Computed values

rVV10 gives HfSnPtS6 (P3m1, No. 156) a bulk modulus B of 43 GPa.